DFT results

monoclinic Ti2HfMoC4 (P2/m); PET-MAD-S 1.6 (machine-learned potential); bulk elastic modulus 257 GPa